First-principles data

1. CsSc2Zr14Ga4Si10Sb2 (space group Cmmm): r2SCAN ΔHf -0.88 eV atom⁻¹
2. tetragonal Ga3Ni2 (space group P-4c2): r2SCAN ΔHf -0.22 eV atom⁻¹
3. triclinic Hf3O32Ti12W (space group P1): HSE06 ΔHf -3.16 eV atom⁻¹
4. hexagonal CaGa2Rh3 (space group P6/mmm): r2SCAN ΔHf -0.70 eV atom⁻¹
5. tetragonal Al5Hg2Rb8Te16V (space group P-42m): r²SCAN+rVV10 ΔHf -0.83 eV atom⁻¹
6. hexagonal Bi3Ca3Zr2 (space group P63/mcm): r²SCAN+rVV10 ΔHf -0.67 eV atom⁻¹
7. rhombohedral AlAs2In (space group R3m): r²SCAN+rVV10 ΔHf -0.46 eV atom⁻¹
8. rhombohedral MgNiO6ScTa (space group R3): r²SCAN+U ΔHf -2.98 eV atom⁻¹
9. triclinic Ba23CuO30Sr6 (space group P1): r2SCAN ΔHf -2.70 eV atom⁻¹
10. cubic AlFeIr2 (space group Fm-3m): r2SCAN ΔHf -0.61 eV atom⁻¹
11. monoclinic Ga3MgNO16Sb8 (space group P2): r²SCAN+rVV10 ΔHf -1.57 eV atom⁻¹
12. monoclinic MoO7Te2 (space group P21/c): r2SCAN ΔHf -1.42 eV atom⁻¹
13. monoclinic Al2InO6Sc (space group P21/m): r2SCAN ΔHf -3.06 eV atom⁻¹
14. trigonal Mg2O9Ta2Zn2 (space group P-3c1): r2SCAN ΔHf -2.70 eV atom⁻¹
15. 2H-YCuO2 (space group P63/mmc): r²SCAN+U ΔHf -2.67 eV atom⁻¹
16. tetragonal BaGeKLiO4 (space group I-4): HSE06 ΔHf -2.12 eV atom⁻¹